First-principles data

According to r2SCANh, SrLa2TiO6 in R-3 has a calculated E_gap of 4.52 eV.